SevenNet-0 (machine-learned potential) run on Ba2MgAl7 [P-4m2] finished: energy of formation = -0.23 eV per atom
MS1 run on BiCaK [P4/nmm] finished: volume = 42.0 Å³ per atom